Calculated properties

gaseous TiH(vinyl)3, name: hydridotrivinyltitanium
functional: B2GP-PLYP-D3(BJ)//ωB97X-D3(BJ)
remark: not checked against measurements
VIE: 9.08 eV
adiabatic ionisation energy to the rearranged cation: 5.83 eV
adiabatic electron affinity (rearranged anion): 0.83 eV
E(neutral) − E(anion) at the rearranged anion geometry: 1.46 eV

oxygen vacancy with incorporated sulfur near the interface between amorphous La2O3 and the amorphous SiO2 beneath it, 0.5 Å into the a-La2O3 from interface 1
functional: r2SCAN meta-GGA
remark: one site in one model; not checked against measurements
ΔEr of passivation with orthorhombic S8 as source (ΔEr < 0 exothermic), EF = midgap of a-La2O3: -2.45 eV
reaction energy of defect + H2S → passivated defect + H2 (negative if exothermic), Fermi level at mid-gap of amorphous La2O3: -2.17 eV

the gas-phase reaction Hf(N(CH3)2)3Cp + SiH(NH2)3 → HfH(N(CH3)2)3 + Si(NH2)3(cyclo[CHCHCHCHCH]), second reactant: a molecular model of a hydride on nitride; surface modeled: silicon nitride
functional: ωB97M-V//ωB97X-D3(BJ)
remark: not checked against measurements
H(products) − H(reactants) at 298 K: 150.9 kJ mol⁻¹
Gibbs free energy of reaction at 100 °C and 1 bar: 143.0 kJ mol⁻¹
Gibbs free energy of reaction at 200 °C and 1 bar: 141.0 kJ mol⁻¹
Gibbs free energy of reaction at 300 °C and 1 bar: 139.1 kJ mol⁻¹
Gibbs free energy of reaction at 400 °C and 1 bar: 137.1 kJ mol⁻¹

Ru migration along the Σ5 (310)[001] symmetric tilt grain boundary in fcc Rh
functional: RPBE
remark: the same calculation in r2SCAN missed its lab check
excess energy of Ru on a substitutional site over the most favorable Ru configuration there: 0.00 eV
E(Ru_Rh + V_Rh pair) − E(most stable Ru state there): 1.30 eV
energy of interstitial or interstitialcy Ru above the most favourable Ru configuration there: 1.03 eV

initially bare Al(111), then modified (added F: 1.2 per nm²), recoil ejection of AlF from the surface, kick along the outward normal to the group AlF as a whole, which has 6 Al-Al bonds to the surface and whose Al lies 1.69 Å below the highest atom, 0.83 nm² cell at 0 K
functional: PBEsol on r2SCAN geometries
remark: the same calculation in r2SCAN missed its lab check on differences between elements' cohesive energies
frozen-geometry removal energy E_rem of neutral AlF: 2.39 eV

the reaction OCHCH2CO* + O* → OCCH2CO* + OH* on Ir(100)
functional: RPBE//rev-vdW-DF2
remark: not checked against measurements
ΔE_rxn (species adsorbed separately): -0.58 eV

orthorhombic antimony selenide in Pnma, F interstitial defect (F_i)
functional: r2SCAN+rVV10
F–Sb nearest-neighbour bond length for charge +1: 2.04 angstrom
F–Sb nearest-neighbour bond length for charge -1: 2.24 angstrom

gas-phase dissociative electron attachment e⁻ + Y(OEt)3 → Y(OEt)2⁻ + OEt
functional: r2SCAN-D4//ωB97X-D3(BJ)
remark: not checked against measurements; a structure keeps a stray imaginary mode
minimum energy thermochemically required for the reaction at 0 K: 3.82 eV

Ti3SiC2 (titanium silicon carbide) in P6_3/mmc, Ag interstitial defect (Ag_i)
functional: optB86b-vdW on r2SCAN geometries
remark: not checked against measurements
heat of solution of Ag from bulk silver: 2.30 eV

AlN (aluminum nitride), Mg–Ti complex (Mg_Al–Ti_Al), most stable configuration of each charge state
functional: DD-r2SCAN
remark: not checked against measurements
(+/0) CTL above the VBM: 0.69 eV
linear pressure coefficient of ε(+1/0) − E_VBM: -6 meV/GPa
shift per unit pressure of the (+1/0) trap depth measured from the conduction band edge, EC − ET: 49 meV/GPa

RhAl (rhodium aluminide) in Pm-3m, Pt diffusion via vacancies, replacing aluminum, with an aluminum-site vacancy as its partner
functional: RPBE on r2SCAN geometries
remark: not checked against measurements
vacancy–solute binding energy, positive for attraction: -0.13 eV

hafnon (hafnium silicate), B–F complex (B_Si–F_O), -1 charge state, S = 1/2, symmetry close to Cs
functional: DD-PBE0 on HSE06 geometries
remark: this charge is never the stable one
total net spin on boron atoms: 0.41 electrons
total net spin on fluorine atoms: 0.00 electrons
total net spin on hafnium atoms: 0.10 electrons
total net spin on oxygen atoms: 0.33 electrons
total net spin on silicon atoms: 0.16 electrons

monoclinic hafnium oxide, C–Y complex (C_O–Y_Hf), q = 0, S = 1/2, 3-fold coordinated O site with a mean Hf–O distance of 2.08 Å, approximate C1 symmetry
functional: HSE06 hybrid DFT
total net spin on carbon atoms: 0.72 electrons
total net spin on hafnium atoms: 0.07 electrons
total net spin on oxygen atoms: 0.21 electrons
total net spin on yttrium atoms: 0.00 electrons

monoclinic zirconia, substitutional Au impurity at the Zr site (Au_Zr), charge +2, spin 1/2, about C1 symmetry, nucleus: Zr with 7 O at 2.03 to 2.28 Å, 2.17 Å from the atom with the most spin
functional: HSE06 hybrid DFT
remark: the isotropic part lacks core polarization
axial hyperfine parameter b of ⁹¹Zr (defined by A∥ = a + 2b): -0.48 MHz

rearranged a-Si3N4 + F + NH system, recoil ejection of Si from the surface, PKA: Si with 4 Si–N bonds to the surface, depth from topmost atom: 1.73 Å, E_PKA = 18.44 eV, direction: outward normal, cell: 1.16 nm², temperature: 0 K, one trajectory
functional: r2SCAN molecular dynamics
remark: a learned potential made the glass
Si kinetic energy perpendicular to the surface at 51.32 fs: 1.96 eV
Si kinetic energy perpendicular to the surface at 67.82 fs: 0.98 eV
Si kinetic energy perpendicular to the surface at 90.32 fs: 0.50 eV

O interstitial in amorphous InGaZnO4 (cooling rate 270 K/ps), at a site where it rests at charge 0 as a peroxide ion, with O bonded to Zn at 2.00 Å, In at 2.09 Å, and O bonded to In at 2.12 Å, Zn at 2.27 Å, Zn at 2.32 Å
functional: HSE06 (relaxed in HSE06)
remark: a learned potential made the glass; not checked against measurements, and a related check on crystals missed; one site in one model; includes a lasting rearrangement of the glass
(−/2−) CTL below the CBM: 1.17 eV
(0/2−) CTL above the VBM: 1.03 eV
(−/2−) CTL above the VBM: 1.17 eV

interstitial hydrogen in amorphous indium germanium oxide (In:Ge = 5:1), averaged across 10 sites, 2 In around each site, EF = Ec, μ referenced to ½E(H2)
functional: HSE06 hybrid DFT
remark: a learned potential made the glass; not checked against measurements
E_form at charge -1 (only hydride sites included at charge -1): 1.46 eV

Ge (germanium), Ga–In complex (Ga_Ge–In_Ge), spin-polarized, total moment 0 μB at charge state 0 and 1 μB at charge state -1
functional: DD-r2SCAN
remark: the pair isn't bound at some charges; from an extrapolated curve; such values missed their lab check
Franck–Condon shift dFC in charge state 0, from the geometry of charge state -1: 0.08 eV
S (q = 0, from the q = -1 geometry): 5.7

2H-WS2 (P63/mmc) with Tc on 4.17% of the W sites (7.7×10²⁰ cm⁻³), bulk layered crystal, periodic array of neutral dopants, at the undoped r2SCAN+rVV10 lattice, site symmetry mm2
functional: r2SCAN+rVV10
remark: not checked against measurements; another form is close in energy, and other methods may prefer it
avg. NN bond length at the Tc atom: 2.393 angstrom
min. NN distance of Tc: 2.361 angstrom
maximum Tc–ligand bond length: 2.409 angstrom
off-site displacement of the technetium atom: 0.13 angstrom
M_tot per dopant: 0.99 μ_B
mean bond distance between the atom to be replaced and its first neighbours in the perfect host crystal: 2.409 angstrom

4H-silicon carbide, C–Mg complex (C_Si–Mg_Si), 4H polytype, charge -1, spin 1/2, on the quasi-cubic site of Si and the quasi-cubic site of Si, about C1 symmetry, nucleus: C with 4 Si at 1.88 to 1.90 Å, 2.91 Å from the atom with the most spin
functional: r2SCAN on HSE06 geometries
remark: in a test radical the isotropic part was over 25% off the all-electron value
¹³C Fermi contact term a: 14.5 MHz
anisotropic ¹³C HFC A_aniso (A∥ = A_iso + 2A_aniso): 4.95 MHz

amorphous In-Ga-O with In:Ga = 1:1, O atom (bonded to 1 In and 2 Ga; 3.24 Å from the defect) at an O vacancy (charge +2; the missing O was bonded to 1 In and 2 Ga; nearest metals Ga at 2.2 Å, Ga at 2.3 Å, In at 2.5 Å, Ga at 2.8 Å and Ga at 3.6 Å)
functional: r2SCAN meta-GGA
remark: not checked against measurements; a learned potential made the glass; without the cell's charged background, about 0.2 eV higher per unit of positive charge; with the core hole its sign may differ
initial-state ΔBE(O 1s) vs. the O mean in the defect-free film: 0.51 eV
initial-state O 1s core-level binding energy shift relative to the same atom in the defect-free structure: 0.28 eV

one F atom on free-standing graphene with an O-substituted divacancy (4 rim atoms replaced), at the transition state for permeation
functional: r2SCAN+rVV10
perpendicular distance to the sheet mid-plane: 0.00 angstrom
Bader charge on F: -0.54 e
local magnetic moment of F (PAW sphere): 0.34 μ_B
distance d(F–O) from the guest F to the sheet's closest O: 2.12 angstrom
maximum atomic displacement Δr_max within the membrane: 0.61 angstrom
distortion energy of the sheet: 1.12 eV

Si0.5Ge0.5(100)-(2×1), with one H on each dimer atom, etch step (*Ge)2(*SiH)Ge• + HF(g) → (*Ge)2(*SiH)GeF + H(g) (the dangling bond taking F from HF), 1.22 nm² cell
functional: r2SCAN+rVV10
remark: its k-points omit Γ, so the gap may be too wide; one random arrangement of the alloy
HOMO level of the slab before the etch step (E_vac = 0): -5.01 eV
lowest unoccupied level of the slab relative to the vacuum level before reaction: -4.12 eV
E_HOMO − E_vac of the slab (after the step, any gaseous product desorbed): -5.38 eV
slab LUMO energy vs. vacuum after reaction, with any gas-phase product removed: -3.73 eV

SiGe (F-43m) with O on 1.56% of the Si sites (3.7×10²⁰ cm⁻³), ordered alloy, periodic array of neutral dopants, at the undoped r2SCAN lattice, site symmetry 3m, no spin-orbit coupling
functional: r2SCAN meta-GGA
remark: not checked against measurements; another form is close in energy, and other methods may prefer it
calculated average in-gap impurity band energy relative to the VBM: 0.62 eV
calculated E_min − E_VBM for the impurity band in the gap: 0.36 eV
calculated maximum energy of the in-gap impurity band (IB), referenced to Ev: 0.76 eV
occupancy of the in-gap impurity band: 0.0 %
projection of the in-gap impurity band onto the O atom: 5 %
contribution of the atoms neighboring O to the in-gap impurity band: 43 %

bare, unpassivated (101) surface of the anatase polymorph of TiO2, surface Ti atom (bonded to 5 O and H; 0.8 Å below the adsorbate-free surface's top heavy atom) beside intact adsorbed SiHMe3, adsorbate coverage of 0.86 per nm²
functional: r2SCAN ΔSCF on r2SCAN+rVV10 geometries
remark: its lab check passed, but had no case like this; its calibration, in a metal, may not carry over; less sure for a transition metal in a compound
Ti 2p3/2 core ionization energy (relative to the vacuum level of the surface with no adsorbate, calibrated using one experimental peak): 463.28 eV

amorphous In-Zn oxide (In:Zn = 5:1), O atom (bonded to 3 In and 1 Zn at 2.04 to 2.49 Å), defect-free, quenched sample 7
functional: LAK on r2SCAN geometries
remark: such values missed their lab check; a learned potential made the glass
¹⁷O quadrupolar coupling constant C_Q: 2.94 MHz

pre-reaction complex for the gas-phase abstraction reaction Al(C2H5)3 + NH2 → Al(CH3CH)(C2H5)2 + NH3, doublet state
functional: PW6B95-D3(BJ)//ωB97X-D3(BJ)
remark: not checked against measurements
relative enthalpy at 298 K (vs. separated reactants): -172.1 kJ mol⁻¹

aqueous cleavage of the Ge-Ge bond of GeH-Ge at a corner of a ten-atom cage cut from germanium and capped with H, as on a (111) face (a cluster model of germanium) by F⁻, microsolvated by 3 additional H2O, c(etchant) = 1 mol/L, direct path without an adduct
functional: r2SCAN-D4/SMD//B3LYP-D4
remark: this method missed its lab check; no saddle was found, so a constrained structure stands in for it
ΔG‡ of the first step (concerted Ge–F formation and Ge–Ge cleavage) measured from the separated reactants at 25 °C: 146.5 kJ mol⁻¹

α-cristobalite SiO2(101) with 4.9 single silanols per nm², band of the antisymmetric Si-O stretch of O bonded to two Si (one mode per cell) at the reacting site after the step O-H* + SiMe3(NC4H8) → O-SiMe2(NC4H8)* + CH4, 1.6 nm² cell
functional: DFT (PBEsol)
remark: the product may have lower forms
average interatomic distance in the bonds that stretch: 1.630 angstrom

an extra Re atom in amorphous W64B20N16, relaxed from the largest voids, mean over sites
functional: r2SCAN meta-GGA
remark: this method missed its lab check; a learned potential made the glass; other atoms move most in some hops; single hops understate the barrier to diffusion
smallest single-jump activation barrier: 2.18 eV
solution energy at the transition state of the lowest-barrier hop (bulk Re reference): 2.96 eV

gaseous GaMe(SiMe3), name: methyl(trimethylsilyl)gallium
functional: binary-encounter-Bethe (BEB) theory on G0W0 levels//ωB97X-D3(BJ)
remark: not checked against measurements
total electron-impact ionization cross section at 8 eV: 0.335 Å²
total electron-impact ionization cross section at 10 eV: 0.984 Å²
total electron-impact ionization cross section at 12 eV: 1.95 Å²
total electron-impact ionization cross section at 15 eV: 4.22 Å²
total electron-impact ionization cross section at 20 eV: 9.16 Å²
total electron-impact ionization cross section at 30 eV: 15.6 Å²

S at a subsurface interstitial site of the Ni-terminated δ-phase Ni2Si(100) surface, lattice setting b < a < c, 1.9 × 10¹⁴ S atoms/cm², most stable site at depth 2.15–4.3 Å
functional: RPBE on rescaled rev-vdW-DF2 geometries
remark: the same calculation in rev-vdW-DF2 missed its lab check on pure metals; a host atom moved far off its site; metastable, as a structure with a displaced host atom lies over 1 eV lower
energy relative to adsorbed S: 5.31 eV